{"formula": "Hf2AgN", "sg": "P63/mmc", "xc": "HSE12+SOC", "density of states within about 0.4 eV of the Fermi level [states/eV per atom]": 0.278}
{"formula": "NiPtAl₄", "sg": "P4/mmm", "case": "1 + 1 superlattice", "xc": "SCAN", "density of states within about 0.4 eV of the Fermi level [states/eV per atom]": 0.399}
{"formula": "ZrTiPt₂Si₄", "sg": "Amm2", "case": "1 + 1 superlattice", "xc": "MS-PBEl", "density of states within about 0.4 eV of the Fermi level [states/eV per atom]": 0.291}
{"formula": "Ti₆AlSn", "sg": "P3̄m1", "case": "2 + 2 superlattice", "xc": "GGA-PBEsol", "density of states within about 0.4 eV of the Fermi level [states/eV per atom]": 1.091, "shear modulus (Hill average) [GPa]": 30.95, "Young's modulus (Hill average) [GPa]": 85.73, "Poisson's ratio (Hill average)": 0.385, "longitudinal speed of sound in a polycrystal [km/s]": 5.562, "transverse speed of sound in a polycrystal [km/s]": 2.404}